Simulation summary

Calculations on HfNb2Te6 [P-31m] with vdW-DF-cx yield a heat of formation of -0.5 eV per atom.
Calculations on AuAg [No. 51] with BEEF-vdW yield a heat of formation of -0.1 eV per atom. Experiment gives Ag0.5Au0.5 (alloy, Fm-3m) a formation enthalpy of -0.95 kcal/mol, or -0.0412 eV/atom (solid solution).
With SCAN+rVV10, we obtain for 2H delafossite AuAlO<sub>2</sub> a heat of formation of -2.2 eV per atom.
Calculations on TiSiC<sub>2</sub> [No. 115] with r²SCAN yield a heat of formation of -0.2 eV per atom.